DFT results

[HSE12s+SOC] CdZn2Se3 (P31m), (10-10) surface, 6.1 Å film: CBM depth below vacuum = 3.5 eV